Relaxed structures from a DFT study of these cases:
- an O vacancy with added H and F near the interface of Al2O3 on GaN(0001)
- an O vacancy near the interface of Al2O3 on GaN(0001)

They can include metastable forms and reference structures, such as a clean host or a free molecule. Learned potentials proposed many of the starting structures, and made any amorphous part.

A periodic cell (Al52FGa75H5N75O78), relaxed in r2SCAN:
286
Lattice="11.4785 0 0 -0.4415 11.47 0 -0.3313 -0.3754 23.6772" pbc="T T T"
N 7.862 5.499 0.038
N 0.793 10.092 0.035
N 8.741 2.458 0.113
N 2.526 4.007 0.093
N 10.956 4.788 0.123
N 6.963 8.556 0.149
N 6.54 0.175 0.234
N 0.338 1.689 0.193
N 4.751 6.266 0.16
N 3.904 9.369 0.188
N 1.686 7.063 0.251
N 10.046 7.834 0.292
N 9.153 10.889 0.288
Ga 5.162 1.486 0.68
Ga 2.16 2.194 0.712
Ga 7.357 3.739 0.68
Ga 2.545 10.629 0.749
Ga 10.477 3.01 0.771
Ga 4.316 4.472 0.756
Ga 1.224 5.245 0.809
Ga 9.579 6.004 0.806
Ga 6.557 6.752 0.773
Ga 3.485 7.573 0.817
Ga 0.345 8.359 0.833
Ga 5.67 9.829 0.829
Ga 10.965 11.338 0.802
Ga 8.301 0.734 0.858
Ga 8.684 9.082 0.89
N 5.192 1.441 2.667
N 2.12 2.199 2.678
N 10.509 2.969 2.721
N 7.402 3.727 2.678
N 4.315 4.488 2.715
N 1.234 5.26 2.748
N 6.537 6.785 2.731
N 2.547 10.62 2.71
N 10.96 11.372 2.741
N 8.294 0.69 2.782
N 9.618 6.012 2.753
N 3.445 7.56 2.753
N 0.361 8.329 2.766
N 8.729 9.087 2.81
N 5.656 9.852 2.763
Ga 3.44 0.933 3.349
Ga 5.647 3.213 3.342
Ga 6.514 0.182 3.373
Ga 0.361 1.694 3.364
Ga 8.735 2.482 3.375
Ga 2.557 3.973 3.366
Ga 10.948 4.746 3.391
Ga 7.847 5.497 3.366
Ga 4.77 6.27 3.362
Ga 1.68 7.042 3.396
Ga 10.067 7.8 3.392
Ga 6.963 8.564 3.411
Ga 3.876 9.354 3.374
Ga 0.803 10.109 3.406
Ga 9.187 10.88 3.403
N 6.528 0.173 5.319
N 3.438 0.926 5.306
N 0.363 1.685 5.319
N 8.753 2.461 5.33
N 5.654 3.215 5.303
N 2.555 3.972 5.323
N 10.952 4.74 5.341
N 7.86 5.51 5.318
N 4.77 6.28 5.312
N 1.675 7.031 5.34
N 10.075 7.798 5.339
N 3.879 9.347 5.322
N 0.797 10.098 5.346
N 9.197 10.87 5.348
N 6.979 8.576 5.351
Ga 4.326 4.494 5.939
Ga -0.074 -0.093 5.996
Ga 8.299 0.669 5.962
Ga 5.197 1.436 5.96
Ga 2.12 2.189 5.983
Ga 10.524 2.953 5.982
Ga 7.42 3.729 5.955
Ga 1.237 5.247 5.988
Ga 9.625 6.018 5.972
Ga 6.537 6.785 5.96
Ga 3.443 7.557 5.953
Ga 0.357 8.312 5.99
Ga 8.76 9.079 5.98
Ga 5.647 9.858 5.964
Ga 2.559 10.619 5.982
N -0.056 -0.105 7.948
N 8.307 0.652 7.913
N 5.19 1.433 7.909
N 2.121 2.18 7.944
N 10.541 2.937 7.942
N 7.435 3.728 7.904
N 4.329 4.505 7.887
N 9.627 6.014 7.923
N 6.546 6.798 7.905
N 3.437 7.559 7.894
N 0.365 8.302 7.936
N 8.786 9.072 7.929
N 5.653 9.864 7.907
N 2.555 10.613 7.925
N 1.232 5.233 7.952
Ga 8.759 2.432 8.527
Ga 5.653 3.22 8.502
Ga 4.768 6.302 8.518
Ga 6.999 8.599 8.518
Ga 3.881 9.342 8.546
Ga 6.529 0.182 8.562
Ga 3.438 0.905 8.613
Ga 0.376 1.655 8.634
Ga 2.587 3.959 8.553
Ga 10.921 4.736 8.579
Ga 7.861 5.522 8.555
Ga 1.689 7.034 8.569
Ga 10.097 7.779 8.609
Ga 0.812 10.07 8.617
Ga 9.213 10.864 8.573
N 5.664 3.239 10.429
N 6.513 0.218 10.518
N 8.769 2.426 10.463
N 2.624 3.948 10.522
N 7.836 5.529 10.518
N 4.769 6.333 10.451
N 1.696 6.975 10.516
N 7.022 8.636 10.452
N 3.896 9.347 10.47
N 9.235 10.873 10.518
N 3.419 0.889 10.57
N 0.379 1.629 10.639
N 10.886 4.726 10.558
N 10.119 7.752 10.564
N 0.816 10.024 10.563
Ga 7.438 3.707 11.002
Ga 1.239 5.194 10.996
Ga 5.656 9.88 11.044
Ga 10.499 2.912 11.12
Ga 4.402 4.548 11.054
Ga 6.518 6.851 11.072
Ga 8.807 9.091 11.087
Ga 8.306 0.648 11.171
Ga 5.166 1.495 11.16
Ga 2.159 2.189 11.243
Ga 3.432 7.596 11.185
Ga 9.56 6.026 11.279
Ga 0.435 8.243 11.316
Ga 2.551 10.533 11.28
Ga -0.49 11.26 11.273
F 2.303 8.62 12.449
H 8.36 0.616 12.707
O 7.431 3.358 12.843
O 1.117 5.071 12.843
H 4.014 7.156 12.844
O 4.903 1.941 12.941
O 4.89 4.735 12.891
O 6.573 7.35 12.851
O 9.024 8.991 12.934
O 5.302 9.855 12.87
O 1.869 2.531 13.091
O 10.428 2.997 13.069
O 9.008 6.115 13.137
O -0.242 10.718 13.082
O 2.588 11.043 13.15
O 0.048 7.824 13.213
Al 5.777 3.295 13.604
Al 8.149 7.66 13.666
Al 0.495 3.642 13.784
Al 8.805 2.881 13.865
Al 0.806 6.416 13.941
Al 5.36 8.294 13.881
Al 4.188 10.799 13.918
Al 10.544 9.229 14.04
Al 4.038 5.702 14.142
Al 1.119 11.222 14.293
Al 2.787 2.545 14.625
O 8.616 1.34 14.766
O -0.329 5.241 14.804
O 2.413 6.293 14.756
Al 9.303 5.723 14.921
O 6.945 8.587 14.886
O 5.485 0.401 15.012
O 3.942 3.959 15.024
O 5.075 6.797 15.049
O 4.213 9.32 14.953
O 0.364 0.854 15.127
O 9.573 7.612 15.122
O 6.528 2.991 15.22
O 8.944 3.987 15.185
O 0.723 9.722 15.246
O 9.427 10.24 15.22
O 2.975 0.921 15.332
Al 10.109 0.496 15.376
O 1.273 3.237 15.406
Al 6.97 1.155 15.568
O 7.501 5.908 15.662
Al 7.956 9.614 15.962
Al 6.501 7.284 16.17
Al 7.429 4.197 16.297
Al 4.453 0.864 16.492
Al 2.359 6.528 16.526
O 7.231 11.076 16.546
Al 0.588 1.966 16.635
Al -0.185 5.008 16.601
Al 4.031 9.149 16.665
Al 4.332 4.067 16.775
O 10.307 1.378 16.875
O 0.705 6.429 16.928
O 2.52 8.247 16.87
Al 0.958 9.205 16.898
O 9.707 5.796 16.954
Al 9.616 7.587 17.034
O 7.95 8.248 17.111
O 6.123 1.432 17.185
O 3.827 2.453 17.259
O 5.287 8.031 17.344
O 5.918 4.57 17.404
O 10.76 8.906 17.426
O 3.944 10.758 17.436
O -0.108 3.514 17.525
O 3.22 5.303 17.455
O 8.473 3.797 17.776
Al 9.565 2.459 18.03
Al 7.134 0.37 18.064
O 1.499 1.415 18.11
O 1.542 9.903 18.493
Al 9.051 5.343 18.692
O 8.471 1.192 18.76
Al 3.293 2.353 18.952
O 9.695 7.217 18.985
Al 5.05 7.685 19.075
Al 10.258 9.316 19.111
Al 1.513 0.016 19.225
Al 5.886 4.654 19.247
O 5.884 10.798 19.234
O 2.113 3.701 19.322
O 8.663 10.124 19.343
Al 4.066 10.669 19.348
O -0.647 11.033 19.314
Al 0.29 3.466 19.401
Al 2.903 5.347 19.391
O 3.726 8.827 19.409
O 10.545 2.191 19.528
O 10.692 4.955 19.465
O 4.635 6.024 19.465
O 1.657 6.664 19.474
O 3.389 0.635 19.582
Al 1.921 8.468 19.648
Al 9.836 0.502 19.683
O 4.795 3.279 19.676
O 7.54 5.212 19.717
Al -0.208 6.67 19.811
O 6.485 8.103 19.932
Al 7.094 9.698 19.863
O 0.096 8.516 20.073
O 1.569 -0.253 21.142
O 6.725 2.09 21.344
O 0.536 3.624 21.316
O 3.027 5.139 21.311
O 3.96 10.635 21.314
O 9.304 0.626 21.416
O 5.803 4.775 21.52
O 2.027 8.674 21.467
O 3.395 2.296 21.561
Al 5.232 2.939 21.566
O 8.959 3.858 21.588
O 10.778 6.326 21.556
O 7.227 9.767 21.633
Al 3.157 0.471 21.689
Al 7.605 5.136 21.66
O 8.016 6.93 21.726
O 4.818 7.656 21.741
O 10.015 9.27 21.741
Al 0.463 9.609 21.767
Al 8.341 2.135 21.902
Al 2.228 3.647 21.89
Al 10.605 4.524 21.917
Al 6.624 8.076 21.89
Al 4.471 5.904 21.972
Al 3.653 9.018 22.013
Al 9.625 7.532 22.146
Al 8.751 10.48 22.15
H -0.01 1.292 22.848
H 6.248 -0.227 22.89
H 1.349 6.71 22.907
N 3.093 0.514 23.657
N 5.261 2.868 23.65

A periodic cell (Al52FGa75H5N75O78, charge +2), relaxed in HSE06:
286
Lattice="11.4785 0 0 -0.4415 11.47 0 -0.3313 -0.3754 23.6772" pbc="T T T"
N 7.852 5.501 0.043
N 0.787 10.093 0.046
N 8.734 2.46 0.121
N 2.519 4.007 0.097
N 10.95 4.789 0.136
N 6.533 0.175 0.24
N 0.332 1.69 0.202
N 4.744 6.269 0.164
N 6.954 8.559 0.155
N 3.896 9.368 0.19
N 1.678 7.065 0.261
N 10.039 7.836 0.296
N 9.149 10.89 0.292
Ga 5.156 1.486 0.679
Ga 2.153 2.195 0.713
Ga 7.349 3.74 0.677
Ga 10.471 3.01 0.774
Ga 4.308 4.474 0.754
Ga 1.219 5.248 0.81
Ga 9.571 6.007 0.804
Ga 6.548 6.756 0.771
Ga 3.477 7.575 0.819
Ga 0.337 8.36 0.837
Ga 5.661 9.832 0.828
Ga 2.539 10.629 0.751
Ga 10.96 11.341 0.803
Ga 8.294 0.733 0.856
Ga 8.678 9.086 0.887
N 5.188 1.445 2.671
N 2.117 2.203 2.681
N 10.506 2.974 2.728
N 7.398 3.732 2.68
N 4.311 4.494 2.718
N 6.531 6.79 2.734
N 2.544 10.624 2.716
N 10.956 11.376 2.745
N 8.29 0.693 2.784
N 1.231 5.266 2.753
N 9.614 6.018 2.757
N 3.441 7.566 2.759
N 0.357 8.333 2.774
N 8.724 9.093 2.812
N 5.648 9.857 2.767
Ga 3.437 0.937 3.343
Ga 5.643 3.217 3.33
Ga 6.51 0.187 3.365
Ga 0.359 1.698 3.355
Ga 8.73 2.486 3.363
Ga 2.554 3.977 3.356
Ga 10.945 4.751 3.381
Ga 7.842 5.502 3.353
Ga 4.765 6.276 3.355
Ga 1.678 7.048 3.389
Ga 10.061 7.806 3.383
Ga 6.957 8.571 3.398
Ga 3.871 9.359 3.372
Ga 0.799 10.116 3.399
Ga 9.183 10.886 3.392
N 6.526 0.179 5.321
N 3.436 0.935 5.309
N 0.363 1.688 5.318
N 8.751 2.466 5.326
N 5.652 3.221 5.299
N 2.554 3.979 5.321
N 10.955 4.747 5.343
N 7.859 5.517 5.316
N 4.767 6.289 5.318
N 1.678 7.043 5.346
N 10.073 7.808 5.343
N 6.974 8.588 5.348
N 3.875 9.355 5.333
N 0.796 10.109 5.348
N 9.197 10.881 5.346
Ga 8.298 0.676 5.947
Ga 5.196 1.443 5.943
Ga 7.418 3.733 5.93
Ga 4.326 4.497 5.917
Ga 9.624 6.023 5.946
Ga 6.539 6.796 5.932
Ga 3.444 7.567 5.947
Ga 5.644 9.868 5.95
Ga -0.076 -0.085 5.985
Ga 2.118 2.198 5.967
Ga 10.524 2.954 5.954
Ga 1.243 5.257 5.964
Ga 0.359 8.325 5.966
Ga 8.753 9.094 5.955
Ga 2.555 10.631 5.97
N 8.308 0.661 7.909
N 5.192 1.442 7.903
N 2.119 2.199 7.94
N 10.545 2.937 7.924
N 7.435 3.734 7.892
N 4.333 4.508 7.875
N 1.247 5.255 7.948
N 9.633 6.019 7.92
N 6.554 6.813 7.891
N 3.442 7.572 7.92
N 0.37 8.319 7.931
N 8.775 9.094 7.918
N 5.647 9.874 7.91
N 2.55 10.633 7.932
N -0.056 -0.098 7.955
Ga 6.531 0.192 8.542
Ga 8.764 2.442 8.497
Ga 5.655 3.226 8.476
Ga 2.593 3.972 8.536
Ga 10.946 4.726 8.515
Ga 7.853 5.525 8.499
Ga 4.79 6.292 8.469
Ga 1.679 7.05 8.54
Ga 10.089 7.808 8.529
Ga 6.995 8.613 8.5
Ga 3.88 9.373 8.523
Ga 3.439 0.934 8.586
Ga 0.378 1.664 8.618
Ga 0.811 10.086 8.606
Ga 9.211 10.88 8.564
N 8.776 2.444 10.441
N 5.67 3.254 10.412
N 4.809 6.319 10.425
N 7.013 8.655 10.446
N 6.513 0.221 10.504
N 2.632 3.978 10.516
N 10.929 4.718 10.509
N 7.84 5.536 10.501
N 10.107 7.775 10.509
N 3.865 9.373 10.496
N 9.238 10.88 10.526
N 3.421 0.933 10.561
N 0.383 1.639 10.635
N 1.702 7.026 10.558
N 0.827 10.021 10.584
Ga 3.487 7.575 10.935
Ga 7.438 3.698 10.965
Ga 1.259 5.211 11.008
Ga 9.61 6.015 10.994
Ga 8.306 0.668 11.145
Ga 5.187 1.509 11.137
Ga 10.501 2.913 11.115
Ga 4.409 4.543 11.054
Ga 6.541 6.881 11.061
Ga 8.79 9.107 11.081
Ga 5.657 9.9 11.061
Ga 2.152 2.225 11.238
Ga 2.552 10.627 11.223
Ga 0.364 8.253 11.255
Ga -0.489 11.279 11.281
H 8.336 0.724 12.689
O 7.457 3.523 12.849
O 1.083 5.069 12.842
O 4.963 1.951 12.908
O 4.851 4.754 12.898
O 6.608 7.337 12.857
F 3.879 7.401 12.886
O 9.098 8.913 12.91
O 5.328 9.846 12.88
H 8.164 5.38 13.016
O 1.872 2.537 13.091
O 10.41 3.009 13.059
O -0.233 10.738 13.084
O 2.584 10.838 13.13
O 8.885 6.011 13.193
O 0.212 7.869 13.175
Al 5.773 3.315 13.604
Al 8.14 7.712 13.741
Al 0.477 3.634 13.788
Al 8.791 2.87 13.881
Al 5.341 8.272 13.88
Al 4.197 10.758 13.933
Al 0.811 6.397 13.967
Al 10.593 9.256 14.047
Al 4.029 5.653 14.21
Al 1.128 11.209 14.318
Al 2.76 2.532 14.648
O 8.613 1.32 14.746
O -0.347 5.24 14.809
O 2.412 6.247 14.776
O 6.943 8.587 14.894
O 5.476 0.396 14.997
O 3.951 3.924 15.04
O 5.09 6.775 15.039
O 4.237 9.303 14.976
Al 9.29 5.711 15.088
O 9.559 7.572 15.087
O 0.364 0.827 15.155
O 6.549 2.974 15.19
O 8.927 3.974 15.201
O 0.689 9.691 15.239
O 9.414 10.225 15.197
O 2.976 0.871 15.258
Al 10.102 0.484 15.385
O 1.252 3.222 15.403
Al 6.967 1.135 15.558
O 7.488 5.889 15.708
Al 7.955 9.615 15.981
Al 6.487 7.277 16.189
Al 7.4 4.164 16.329
Al 4.455 0.841 16.485
Al 2.359 6.526 16.547
O 7.235 11.081 16.542
Al -0.156 5.004 16.619
Al 0.563 1.958 16.659
Al 4.031 9.141 16.691
Al 4.313 4.032 16.809
O 2.515 8.247 16.849
O 10.285 1.395 16.863
O 9.72 5.789 16.949
O 0.692 6.463 16.888
Al 0.939 9.174 16.903
Al 9.609 7.58 17.093
O 7.949 8.236 17.099
O 6.12 1.425 17.162
O 3.794 2.41 17.241
O 5.901 4.527 17.417
O 5.279 8.011 17.354
O 10.732 8.913 17.43
O 3.938 10.755 17.435
O -0.095 3.513 17.53
O 3.201 5.279 17.454
O 8.474 3.802 17.783
Al 9.552 2.456 18.041
Al 7.124 0.372 18.064
O 1.49 1.401 18.111
O 1.515 9.885 18.484
Al 9.041 5.327 18.721
O 8.464 1.189 18.757
Al 3.272 2.335 18.954
O 9.678 7.181 18.972
Al 5.039 7.683 19.096
Al 10.267 9.35 19.125
Al 1.512 0.005 19.231
O 5.877 10.798 19.229
O 2.102 3.688 19.328
Al 5.868 4.645 19.274
O 8.66 10.124 19.347
O -0.654 11.05 19.323
Al 0.282 3.463 19.419
Al 2.894 5.333 19.411
O 3.709 8.826 19.394
Al 4.06 10.665 19.361
O 10.533 2.194 19.526
O 10.692 4.951 19.454
O 4.621 6.018 19.456
O 1.645 6.656 19.46
O 3.372 0.621 19.578
Al 9.823 0.509 19.695
O 4.768 3.272 19.665
O 7.526 5.2 19.724
Al 1.905 8.46 19.653
Al -0.22 6.662 19.818
O 6.474 8.115 19.938
Al 7.089 9.707 19.876
O 0.078 8.501 20.065
O 1.565 -0.266 21.144
O 6.717 2.108 21.346
O 0.526 3.629 21.322
O 3.021 5.133 21.314
O 3.947 10.627 21.311
O 9.288 0.629 21.421
O 5.788 4.772 21.51
O 2.012 8.666 21.465
O 3.386 2.286 21.562
Al 5.218 2.936 21.577
O 8.953 3.861 21.597
O 10.757 6.32 21.554
O 7.226 9.766 21.64
Al 3.146 0.463 21.698
Al 7.594 5.133 21.671
O 8.004 6.929 21.729
O 4.807 7.654 21.735
O 10.016 9.271 21.744
Al 0.459 9.609 21.784
Al 8.327 2.14 21.913
Al 2.221 3.641 21.893
Al 10.595 4.523 21.934
Al 6.616 8.077 21.896
Al 4.462 5.902 21.979
Al 3.639 9.013 22.015
Al 9.613 7.531 22.15
Al 8.749 10.48 22.154
H 6.241 -0.23 22.898
H -0.019 1.295 22.86
H 1.342 6.714 22.92
N 3.087 0.513 23.663
N 5.252 2.869 23.657

A periodic cell (Al52FGa75H5N75O78), relaxed in HSE06:
286
Lattice="11.4785 0 0 -0.4415 11.47 0 -0.3313 -0.3754 23.6772" pbc="T T T"
N 7.858 5.501 0.041
N 0.788 10.093 0.035
N 8.739 2.46 0.114
N 2.523 4.005 0.089
N 10.953 4.791 0.125
N 6.96 8.556 0.149
N 6.538 0.175 0.233
N 0.336 1.691 0.194
N 4.747 6.268 0.165
N 3.902 9.369 0.186
N 1.684 7.065 0.251
N 10.043 7.833 0.282
N 9.15 10.887 0.28
Ga 5.16 1.486 0.676
Ga 2.158 2.195 0.71
Ga 7.354 3.741 0.675
Ga 2.542 10.63 0.743
Ga 10.476 3.013 0.768
Ga 4.311 4.474 0.753
Ga 1.224 5.248 0.804
Ga 9.576 6.007 0.801
Ga 6.553 6.753 0.77
Ga 3.482 7.576 0.817
Ga 0.341 8.359 0.828
Ga 5.668 9.83 0.824
Ga 10.962 11.341 0.794
Ga 8.301 0.733 0.85
Ga 8.684 9.082 0.88
N 5.194 1.448 2.664
N 2.123 2.207 2.676
N 10.513 2.978 2.719
N 7.403 3.734 2.674
N 4.316 4.495 2.713
N 1.238 5.269 2.744
N 6.538 6.789 2.729
N 2.549 10.627 2.706
N 10.963 11.379 2.734
N 8.298 0.696 2.775
N 9.621 6.019 2.75
N 3.446 7.566 2.753
N 0.363 8.334 2.762
N 8.732 9.092 2.801
N 5.657 9.858 2.76
Ga 3.442 0.94 3.344
Ga 5.648 3.221 3.334
Ga 6.517 0.189 3.362
Ga 0.364 1.701 3.356
Ga 8.738 2.49 3.365
Ga 2.56 3.983 3.364
Ga 10.953 4.755 3.386
Ga 7.849 5.504 3.359
Ga 4.771 6.277 3.36
Ga 1.683 7.049 3.394
Ga 10.07 7.806 3.385
Ga 6.966 8.57 3.4
Ga 3.877 9.36 3.369
Ga 0.805 10.116 3.398
Ga 9.191 10.886 3.39
N 6.535 0.185 5.31
N 3.442 0.941 5.302
N 0.371 1.696 5.312
N 8.762 2.475 5.319
N 5.659 3.23 5.295
N 2.561 3.99 5.322
N 10.966 4.754 5.338
N 7.866 5.52 5.311
N 4.775 6.292 5.312
N 1.684 7.046 5.342
N 10.084 7.809 5.333
N 6.986 8.585 5.341
N 3.882 9.358 5.319
N 0.803 10.108 5.34
N 9.209 10.881 5.335
Ga 8.312 0.682 5.94
Ga 5.205 1.452 5.946
Ga 7.425 3.74 5.946
Ga 4.334 4.506 5.939
Ga 5.653 9.869 5.945
Ga -0.065 -0.08 5.987
Ga 2.126 2.209 5.976
Ga 10.534 2.967 5.969
Ga 1.248 5.266 5.994
Ga 9.632 6.027 5.959
Ga 6.545 6.795 5.952
Ga 3.452 7.569 5.958
Ga 0.365 8.324 5.986
Ga 8.767 9.092 5.963
Ga 2.563 10.634 5.971
N -0.04 -0.087 7.944
N 8.331 0.667 7.885
N 5.204 1.452 7.894
N 2.129 2.213 7.937
N 10.559 2.955 7.926
N 7.442 3.739 7.895
N 4.341 4.52 7.886
N 9.637 6.024 7.907
N 6.561 6.81 7.898
N 3.455 7.577 7.906
N 0.375 8.32 7.938
N 8.795 9.09 7.911
N 5.66 9.877 7.885
N 2.558 10.638 7.918
N 1.252 5.269 7.965
Ga 6.553 0.194 8.517
Ga 8.777 2.447 8.504
Ga 5.661 3.239 8.507
Ga 7.874 5.529 8.542
Ga 4.789 6.308 8.522
Ga 7.008 8.616 8.497
Ga 3.891 9.372 8.532
Ga 3.447 0.94 8.58
Ga 0.388 1.677 8.627
Ga 2.602 3.988 8.57
Ga 10.94 4.754 8.57
Ga 1.706 7.067 8.587
Ga 10.096 7.79 8.578
Ga 0.82 10.088 8.611
Ga 9.228 10.879 8.557
N 8.798 2.441 10.432
N 5.672 3.25 10.436
N 7.03 8.664 10.425
N 6.557 0.227 10.451
N 3.429 0.948 10.543
N 2.641 3.988 10.534
N 10.913 4.749 10.531
N 7.853 5.529 10.507
N 4.812 6.337 10.457
N 10.101 7.755 10.536
N 3.887 9.403 10.459
N 9.264 10.881 10.501
N 0.397 1.647 10.637
N 1.729 7.059 10.562
N 0.836 10.031 10.58
Ga 7.456 3.705 10.992
Ga 1.273 5.242 11.042
Ga 6.557 6.873 11.049
Ga 5.673 9.918 11.035
Ga 8.333 0.668 11.142
Ga 5.217 1.478 11.09
Ga 10.517 2.939 11.111
Ga 8.806 9.112 11.073
Ga 2.162 2.242 11.237
Ga 4.425 4.57 11.15
Ga 3.524 7.609 11.153
Ga 2.572 10.631 11.204
Ga 9.574 6.018 11.263
Ga 0.366 8.248 11.251
Ga -0.478 11.282 11.282
F 3.155 5.909 12.599
H 8.409 0.611 12.682
H 3.891 8.024 12.708
O 7.505 3.24 12.805
O 0.852 5.043 12.829
O 6.574 7.421 12.805
O 5.079 1.645 12.929
O 9.079 8.973 12.911
O 5.41 10.023 12.859
O 5.05 4.531 12.963
O 1.899 2.564 13.107
O 10.434 2.935 13.07
O 9.016 6.137 13.118
O -0.236 10.74 13.09
O 2.579 10.901 13.101
O 0.228 7.889 13.181
Al 5.883 3.091 13.56
Al 8.144 7.681 13.646
Al 0.457 3.609 13.8
Al 5.322 8.403 13.797
Al 4.244 10.98 13.848
Al 8.835 2.833 13.881
Al 0.801 6.385 13.953
Al 10.572 9.235 14.046
Al 3.981 5.552 14.114
Al 1.135 11.189 14.301
Al 2.716 2.532 14.697
O 8.639 1.311 14.791
O -0.355 5.277 14.881
Al 9.285 5.73 14.905
O 2.327 6.209 14.865
O 4.995 6.825 14.869
O 6.927 8.6 14.853
O 4.221 9.428 14.898
O 5.521 0.416 15.091
O 3.854 3.921 15.069
O 9.578 7.611 15.107
O 0.379 0.8 15.186
O 6.556 2.941 15.216
O 8.929 3.993 15.161
O 0.699 9.695 15.244
O 9.413 10.218 15.213
O 3.008 0.874 15.262
Al 10.117 0.461 15.407
O 1.199 3.189 15.423
Al 7.007 1.144 15.63
O 7.452 5.902 15.613
Al 7.933 9.605 15.955
Al 6.415 7.267 16.054
Al 7.415 4.196 16.273
Al 4.475 0.843 16.514
Al 2.289 6.5 16.593
Al 3.998 9.149 16.588
O 7.255 11.078 16.581
Al 0.542 1.949 16.674
Al -0.25 5.03 16.661
Al 4.29 4.045 16.797
O 2.489 8.239 16.84
O 10.285 1.364 16.898
Al 0.932 9.191 16.906
O 9.633 5.808 16.967
Al 9.576 7.598 17.034
O 0.653 6.413 17.094
O 7.914 8.241 17.084
O 6.129 1.43 17.237
O 3.798 2.415 17.259
O 5.232 7.99 17.271
O 5.891 4.551 17.381
O 10.73 8.911 17.427
O 3.93 10.732 17.434
O -0.145 3.507 17.543
O 3.193 5.279 17.495
O 8.453 3.791 17.764
Al 9.549 2.461 18.049
Al 7.137 0.359 18.099
O 1.48 1.406 18.129
O 1.528 9.888 18.494
Al 9.02 5.346 18.697
O 8.465 1.194 18.789
Al 3.271 2.335 18.963
O 9.677 7.227 18.994
Al 5.038 7.675 19.022
Al 10.245 9.301 19.121
Al 1.502 -0.001 19.234
Al 5.871 4.648 19.227
O 5.873 10.776 19.239
O 2.097 3.683 19.346
Al 4.052 10.644 19.335
O -0.657 11.019 19.33
Al 0.271 3.467 19.415
Al 2.906 5.33 19.413
O 3.718 8.808 19.404
O 8.654 10.12 19.355
O 10.535 2.187 19.543
O 10.666 4.954 19.459
O 4.637 6.021 19.458
O 1.669 6.653 19.518
O 3.378 0.617 19.58
Al 9.831 0.496 19.693
O 4.774 3.285 19.668
O 7.519 5.196 19.716
Al 1.918 8.455 19.657
Al -0.211 6.664 19.787
O 6.457 8.093 19.911
Al 7.085 9.677 19.859
O 0.094 8.504 20.07
O 1.564 -0.259 21.145
O 6.718 2.104 21.35
O 0.524 3.633 21.322
O 3.038 5.123 21.318
O 3.951 10.625 21.307
O 9.29 0.62 21.423
O 5.795 4.771 21.531
O 10.766 6.322 21.544
O 2.02 8.676 21.471
O 3.391 2.285 21.555
Al 5.223 2.945 21.568
O 8.951 3.859 21.594
O 7.223 9.745 21.626
Al 3.154 0.46 21.683
Al 7.593 5.128 21.662
O 8.004 6.922 21.719
O 10.013 9.264 21.736
O 4.814 7.651 21.752
Al 0.459 9.605 21.766
Al 8.332 2.136 21.904
Al 2.222 3.639 21.882
Al 10.594 4.531 21.92
Al 6.612 8.064 21.886
Al 4.471 5.901 21.977
Al 3.648 9.012 22.008
Al 9.616 7.525 22.133
Al 8.743 10.468 22.14
H 6.243 -0.229 22.892
H -0.013 1.296 22.853
H 1.348 6.714 22.911
N 3.092 0.514 23.655
N 5.255 2.869 23.655
